Computed values

Crystal	Symmetry	System	Method	Remark	Smallest eigenvalue of the on-site force-constant matrix of Co [eV/Å²]	Co self-force constant in the principal direction of intermediate stiffness [eV/Å²]	Maximum principal value of the onsite force-constant tensor Φii of the cobalt atom [eV/Å²]
4H-SiC	P63mc	Co on Si's site, 4H polytype, hexagonal (h) Si site, charge +1	hybrid DFT (HSE06)	from a small supercell, whose images affect the defect strongly	22.4	22.4	22.5